Computed values

Formula & Case & Functional & Remark & Degree of diffuse electron scattering, 1 - p (0 when purely specular) & ⟨Δρ·d⟩ per surface, average over current directions, thick film [μΩ cm nm] & (ρ$_{film}$ − ρ$_0$)·t/2 for a thick film with two identical surfaces, j ∥ [1-1-1] [μΩ cm nm] & (ρ$_{film}$ − ρ$_0$)·t/2 for a thick film with two identical surfaces, j ∥ [01-1] [μΩ cm nm] & Defect cross-section for diffuse scattering [Å²] & Excess ρ·t over the clean surface for a normalized defect density of 1 nm⁻² [μΩ cm nm] \\
\hline
Si adatom on bcc Mo(211), one per surface cell & lateral cell area of 146 Å² & r2SCAN + Boltzmann transport & this method missed its lab check & 0.586 & 6.72 & 5.91 & 7.53 & 29.5 & 3.38 \\